Relaxed structures from a DFT study of the aqueous cleavage of the Si-Si bond of SiH(SiH3)(OH)-SiH3 (a cluster model of silicon) by water (helped by NH3); 3 further explicit waters

They can include metastable forms and fragments. Learned potentials proposed many of the starting structures.

The reactants' complex (19 H, 1 N, 5 O and 3 Si atoms, singlet), relaxed in B3LYP-D4 in a continuum of water:
28
pbc="F F F"
O 0.378 0.283 -0.175
Si 1.074 1.746 -0.24
Si 1.328 2.707 1.902
Si -0.175 3.259 -1.553
O -1.275 -3.081 -1.191
N 1.379 -2.098 -0.769
O -1.651 -3.093 1.565
O -0.571 -0.648 2.095
O -1.76 -0.361 -1.591
H -0.228 -0.259 1.232
H 2.448 1.698 -0.845
H 0.009 2.889 2.572
H 1.973 4.049 1.82
H 2.166 1.864 2.802
H -0.355 2.775 -2.952
H -1.537 3.471 -0.984
H 0.489 4.593 -1.625
H -1.534 -2.154 -1.407
H -1.457 -3.16 -0.225
H 1.079 -1.092 -0.528
H -0.945 -0.065 -1.083
H 1.856 -2.531 0.028
H -1.098 -3.743 2.023
H -1.254 -2.211 1.793
H -1.247 -0.026 2.403
H 0.507 -2.629 -0.988
H 2.007 -2.106 -1.578
H -1.606 -0.076 -2.503

The products' complex (19 H, 1 N, 5 O and 3 Si atoms, singlet), relaxed in B3LYP-D4 in a continuum of water:
28
pbc="F F F"
O 2.485 0.491 -0.477
Si 0.94 0.852 -1.013
Si 0.227 -0.974 -2.347
Si -2.816 2.124 -1.867
O -1.661 -0.779 0.935
N 0.959 1.018 2.612
O 2.372 -1.285 1.649
O -0.081 1.158 0.186
O 0.142 -2.773 1.264
H 2.539 -0.197 0.227
H 1.181 2.03 -1.901
H 0.556 -2.281 -1.708
H -1.238 -0.987 -2.619
H 0.909 -0.973 -3.676
H -3.96 2.546 -2.717
H -1.606 2.006 -2.715
H -3.132 0.816 -1.247
H -2.336 -0.911 0.253
H 3.106 -1.838 1.955
H 0.245 0.86 3.329
H 0.503 1.157 1.637
H 1.517 1.837 2.871
H 1.575 0.186 2.54
H 1.6 -1.898 1.515
H -1.092 -0.01 0.605
H -2.597 3.145 -0.814
H -0.556 -2.081 1.107
H 0.222 -3.239 0.418

An intermediate (19 H, 1 N, 5 O and 3 Si atoms, singlet), relaxed in B3LYP-D4 in a continuum of water:
28
pbc="F F F"
O 1.703 1.302 1.093
Si 0.068 0.945 0.343
Si 0.838 0.968 -1.889
Si -0.932 2.91 1.17
O -3.354 -0.252 1.698
N -1.186 -2.306 -0.926
O 3.189 -0.845 0.543
O -1.617 0.305 -0.3
O 1.525 -2.835 -0.34
H 2.13 2.114 0.78
H 0.055 -0.304 1.151
H 2.175 1.603 -2.083
H -0.116 1.692 -2.781
H 0.941 -0.414 -2.445
H 0.019 4.059 1.234
H -2.103 3.361 0.362
H -1.436 2.713 2.563
H -0.174 -2.485 -0.718
H -2.826 -0.195 2.508
H -1.767 -2.911 -0.338
H -1.42 -1.287 -0.733
H -1.374 -2.525 -1.91
H 2.686 -0.018 0.796
H 3.655 -1.118 1.347
H -2.715 -0.034 0.967
H -2.06 0.861 -0.959
H 2.113 -2.103 -0.021
H 1.982 -3.201 -1.113

An intermediate (19 H, 1 N, 5 O and 3 Si atoms, singlet), relaxed in B3LYP-D4 in a continuum of water:
28
pbc="F F F"
O 1.745 1.285 1.088
Si 0.102 0.924 0.371
Si 0.813 0.966 -1.88
Si -0.948 2.861 1.201
O -3.304 -0.376 1.75
N -1.153 -2.328 -0.878
O 3.244 -0.843 0.492
O -1.601 0.278 -0.241
O 1.597 -2.821 -0.447
H 2.157 2.106 0.779
H 0.108 -0.332 1.168
H 2.15 1.59 -2.104
H -0.159 1.714 -2.734
H 0.882 -0.409 -2.458
H -0.008 3.979 1.511
H -1.962 3.4 0.246
H -1.687 2.571 2.466
H -0.129 -2.491 -0.72
H -3.272 0.356 2.384
H -1.695 -2.941 -0.26
H -1.394 -1.312 -0.677
H -1.385 -2.555 -1.851
H 2.736 -0.023 0.761
H 3.71 -1.13 1.291
H -2.683 -0.103 1.022
H -2.055 0.823 -0.902
H 2.175 -2.092 -0.103
H 2.015 -3.098 -1.276

An intermediate (19 H, 1 N, 5 O and 3 Si atoms, singlet), relaxed in B3LYP-D4 in a continuum of water:
28
pbc="F F F"
O 1.588 -0.014 -1.15
Si 1.169 1.544 -0.758
Si -0.079 2.335 -2.585
Si -2.778 0.901 -0.037
O 1.031 -0.288 2.479
N -0.564 -2.374 1.429
O 2.899 -1.355 0.771
O 0.305 1.609 0.655
O -0.582 -1.757 -1.309
H 2.147 -0.516 -0.492
H 2.401 2.33 -0.498
H -0.79 3.594 -2.238
H 0.829 2.622 -3.732
H -1.076 1.329 -3.035
H -2.898 -0.213 -1.082
H -3.764 0.314 0.966
H -3.73 1.879 -0.714
H 1.078 0.014 3.398
H 3.805 -1.052 0.934
H -0.136 -3.289 1.609
H -0.58 -2.186 0.394
H -1.523 -2.378 1.792
H -0.011 -1.628 1.909
H 2.366 -1.009 1.525
H 0.764 0.493 1.933
H -0.701 1.415 0.525
H -1.36 -1.17 -1.346
H 0.19 -1.147 -1.344
